First-principles data

monoclinic HfO2, Cu_{i}–N_{O} pair, charge -1, spin 1/2, on the O site with 4 Hf at a mean 2.20 Å, about C1 symmetry, nucleus: Hf with 7 O at 2.03 to 2.29 Å, 4.3 Å from the atom with the most spin by PBEsol on HSE06 geometries (remark: this charge is never the stable one) => net spin on the atom (in its Voronoi cell) 0.020 electrons
3C-CSi in F-43m, C_{Si}–C_{Si} pair, 3C polytype, charge +1, spin 1/2, about Cs symmetry, nucleus: C with 3 C at 1.52 to 1.53 Å, part of the defect, 2.69 Å from the atom with the most spin by r2SCAN on HSE06 geometries => net spin on the atom (in its Voronoi cell) -0.016 electrons
ordered Hf0.5Zr0.5O2 in Pc, W_{Hf}–Sr_{Hf} pair, polar orthorhombic phase, Hf and Zr in alternate (001) planes, charge -2, spin 1, about C1 symmetry, nucleus: Hf with 7 O at 2.04 to 2.25 Å, 3.49 Å from the atom with the most spin by PBEsol on HSE06 geometries => net spin on the atom (in its Voronoi cell) 0.006 electrons
Si, Sn_{Si}–Au_{Si} pair, charge 0, spin 1/2, about Cs symmetry, nucleus: Sn with 3 Si at 2.54 to 2.55 Å and 1 Au at 2.67 Å, part of the defect, 3.83 Å from the atom with the most spin by r2SCAN on HSE06 geometries => net spin on the atom (in its Voronoi cell) 0.005 electrons